| Compound | Symmetry | Functional | Result |
|---|---|---|---|
| hexagonal Ge2 La3 Pd1 Sn3 | P-62m | DFT-r2SCAN | formation energy -0.80 eV per atom |
| tetragonal Ag1 Al3 Pt4 Y2 | P-4m2 | DFT-r2SCAN | mean Bader charge (Y) 1.84 e; mean Bader charge (Pt) -2.17 e; mean Bader charge (Ag) -0.38 e; mean Bader charge (Al) 1.79 e |